crystal & space group & system & functional & remark & result \\
\hline
CH3CH2CH2C on η2-CuAl(001) with mixed Al/Cu termination (cell axes ordered b < c < a) & - & - & RPBE//rev-vdW-DF2 & the same calculation in rev-vdW-DF2 missed its lab check & reaction energy of formation from gaseous CH4 and gaseous H2 4.34 eV \\
Ge(001)-(2×1) with all other surface sites capped by H & - & reaction Si2Cl6(g) → SiCl3* + SiCl3* (dissociative adsorption) at the two atoms of one dimer (bare Ge and bare Ge), A = 2.56 nm² per surface cell & r2SCAN+rVV10 & - & zero-point vibrational contribution to ΔE_ads in the pre-reaction state 0.01 eV \\
non-crystalline In–Ga–Zn oxide with [In]:[Ga]:[Zn] = 2:3:1 & - & Ga atom (bonded to 5 O at 1.83 to 2.00 Å), non-defective cell, melt-quench realization 6 & HSE06 on r2SCAN geometries & such values missed their lab check; a learned potential made the glass & ⁷¹Ga quadrupole coupling C_Q (eQV_zz/h) -11.0 MHz \\
bare Ag(111) & - & Cl atom (in Cl4Mo; bonded to Mo, and to 2 Ag of the surface) of the adsorbed product of the step MoCl5 → MoCl4* + Cl*, coverage 0.87 per nm² & PBEsol ΔSCF on r2SCAN+rVV10 geometries & its lab check passed, but had no case like this; may be in another magnetic state; the product may have lower forms & Cl 2p3/2 core-level binding energy relative to E_F (calibrated against one experimental peak) 197.33 eV \\
amorphous In-Ga-O with In:Ga = 1:2 & - & Ga atom (bonded to 4 O; 3.93 Å from the defect) at interstitial H (charge -1; as H on metal; nearest metals Ga at 1.8 Å, In at 2.0 Å, In at 2.1 Å, Ga at 3.0 Å and Ga at 3.6 Å) & LAK on r2SCAN geometries & such values missed their lab check; a learned potential made the glass; usually not the lowest form at this charge & ⁷¹Ga quadrupole coupling C_Q (eQV_zz/h) 22.7 MHz \\
amorphous In-Ga-O with In:Ga = 1:5 & - & O atom (bonded to 1 In and 2 Ga; 3.24 Å from the defect) at an O vacancy holding two H (charge 0; as two H on metals; the missing O was bonded to 3 Ga; nearest metals Ga at 1.9 Å, Ga at 1.9 Å, Ga at 2.1 Å, Ga at 3.1 Å and Ga at 3.6 Å) & LAK on r2SCAN geometries & such values missed their lab check; a learned potential made the glass & electric quadrupole coupling constant C_Q of the O-17 nucleus 5.01 MHz \\
lone Si ad-atom on Os(0001) & - & - & r2SCAN+rVV10 & - & nearest-neighbour distance to Os at the preferred adsorption site 2.39 Å; Δz from the clean surface's topmost atom, at the most stable binding site 1.74 Å; Bader charge at the lowest-energy site 0.74 e; magnitude of the adatom's Hirshfeld magnetic moment (spin only) at the lowest-energy site 0.00 μ_B; energy in the hcp hollow less that in the fcc hollow -0.363 eV \\
perovskite (SrZrO3)_8 cell with Al occupying 1 and Ta occupying 1 of the Zr positions & - & stress-free P-1 structure, most stable ordering found, pseudocubic frame with a ≤ b ≤ c & DFT-LDA & the same calculation in PBEsol on the r2SCAN+rVV10 structure missed its lab check & ε_∞,aa 4.63; relative permittivity at optical frequencies for E ∥ b 4.63; ε_∞ (E ∥ c) 4.65 \\
Ge–Ge bond scission in GeH(GeH3)(OH)-GeH3 (Ge cluster model) by aqueous HF2⁻ in the presence of NH4⁺ & - & microsolvated by 3 additional H2O, c(preassociated etchant) = 1 mol/L, direct path without an adduct & PBE0-D3(BJ)/SMD//B3LYP-D4 & this method missed its lab check & complexation free energy at 25 °C (reactant complex minus separated reactants) 16.6 kJ mol⁻¹; G_rel(TS) referenced to separated reactants, Ge-F bond making, Ge-Ge bond breaking plus H transfer, 25 °C 139.2 kJ mol⁻¹; Gibbs free energy of the product complex relative to the separated reactants at 25 °C 21.9 kJ mol⁻¹ \\
Al2O3/4H-SiC(0001) interface with one nearby Si atom replaced by C & - & Si-face (0001) 4H-SiC/Al2O3 interface 1, 1.0 Å into the 4H-SiC, 3C+1O coordination & HSE & one site in one model; one charge is only metastable; includes a wider rearrangement of the stack; this method missed its lab check & position of the +2/0 charge transition level relative to the valence-band maximum of 4H-SiC -0.06 eV; +2/0 transition level below the CBM of 4H-SiC 3.20 eV; ε(+2/0) − E_VBM, a-Al2O3 1.53 eV; separation between the amorphous Al2O3 conduction-band edge and the +2/0 trap level, E_C − E_t 3.90 eV; position of the +1/0 charge transition level relative to the valence-band maximum of 4H-SiC -0.28 eV; +1/0 transition level below the CBM of 4H-SiC 3.42 eV \\
OH adsorbed on Al/Co-terminated CoAl(110) precovered with 13.2 O per nm² & - & 0.91 nm² cell & r2SCAN+rVV10//rev-vdW-DF2 & the same calculation in rev-vdW-DF2 missed its lab check on clean surfaces; the surface itself rearranges; the energy of spin polarization is rev-vdW-DF2's; the layer rearranges into a higher form than its reference, and a lower one may exist; an adsorbed state may be short-lived; may include a further rebuilding of the surface; the slab's lower magnetic state isn't used & reaction energy of formation from gaseous H2O and gaseous H2 -2.40 eV \\
formation of IrH2(CH3)(CO)3 from IrH(CO)3 and CH4 by gas-phase oxidative addition & - & - & ωB97X-D3(BJ) & - & reaction entropy ΔS_r (298 K, 1 bar) -141.3 J/(mol K); ZPE contribution to the enthalpy of reaction 6.6 kJ mol⁻¹ \\
PtAl2 & Fm-3m & fluorite-type structure, under a constant hydrostatic tension of 2 GPa, in tension along [100], other stresses relaxed, stress and strain counted from the hydrostatic state & r²SCAN & past the first instability in r2SCAN & smallest aluminum–aluminum separation at maximum stress between atoms that were neighbours at zero strain 2.62 Å; max. Al-Al interatomic distance at max. stress (zero-strain neighbor list) 4.52 Å; minimum Pt–Al distance at maximum stress among atoms that are neighbors in the unstrained crystal 2.92 Å; length of the longest original Pt–Al bond at the stress maximum 2.92 Å \\
Al(NMe2)3 adsorbed on Si(111), with one H on each top Si atom & - & molecular adsorption, coverage 0.87 nm⁻² & r2SCAN+rVV10 & - & net Bader charge of the adsorbate 0.01 e; adsorption-induced vacuum level shift -0.20 eV \\
W(CO)3* → W(CO)2* + CO* on W(110) & - & - & RPBE//rev-vdW-DF2 & this method puts whole depositions too far uphill & reaction energy for separately adsorbed reactants and products -0.16 eV \\
O-site vacancy in 5:1 In:Ta amorphous oxide (cation atomic ratio) & - & Fermi energy at E_C, chemical potential set by ½O2 & HSE & a learned potential made the glass; not checked against measurements; single trapped electrons weren't searched, and may be lower in hybrids; some of its traps are shallow in r2SCAN, and may ionise in a larger cell; at some sites another trap is over 1 eV lower & SD of E_form over sites (charge state 0) 0.63 eV \\